Formula, Symmetry, Case, Method, Remark, Result
TaPt6Sn, P4/mmm, -, r²SCAN, -, ρ_calc 19.03 g/cc; mean NN distance 2.776 Å; a-axis length 3.994 Å; unit cell dimension c 8.043 Å; average distance from the Sn site to its 12 nearest neighbors 2.881 Å
NbPt2Se3Te3, P3m1, -, rev-vdW-DF2, -, calculated band gap 0.00 eV
Pd5Ag2S, I4mm, -, PET-OMat-S (machine-learned potential), -, G_VRH 29.98 GPa; Young's modulus (Voigt–Reuss–Hill average) 82.52 GPa; single-crystal elastic constant C11 128.5 GPa; single-crystal elastic constant C12 106.5 GPa; single-crystal elastic constant C13 83.64 GPa; single-crystal elastic constant C33 206.5 GPa
C11H24Cl6Tl2Te2, P-1, -, r²SCAN+D3(BJ), -, average electron effective mass 1.89 m_0
Y2CoGa8, P4/mmm, -, GGA-PBEsol, -, N(E) within ~0.4 eV of EF 0.343 states/eV per atom
Sr2Zn3Al, P-6m2, -2% biaxial strain in the (11-20) plane, r²SCAN, -, a-axis length 4.489 Å; unit cell dimension c 8.401 Å; ρ_calc 4.440 g/cc; mean NN distance 2.815 Å; shortest Zn nearest-neighbour distance 2.570 Å; first-shell Zn bond distance (max.) 2.635 Å
YSc4BN6, P2/m, -, r²SCAN, -, directionally averaged hole effective mass (harmonic mean) 0.367 m_0
SmYCo, Immm, +1% biaxial strain in the (100) plane, GGA-PBEsol, doubtful, volume per atom 24.7 Å³/atom